| Formula | System | Functional | Remark | Shortest O–Zn bond length [Å] | Longest O–Zn bond length [Å] |
|---|---|---|---|---|---|
| fluorinated wurtzite ZnO(10-10), with 11.9 F per nm² | surface O atom (bonded to 4 Zn; 1.6 Å below the adsorbate-free surface's top heavy atom) beside intact adsorbed iPrOH, coverage 0.75 per nm² | r²SCAN+rVV10 | the surface is metastable, as it has a lower form; a bond of the surface opens | 1.87 | 2.24 |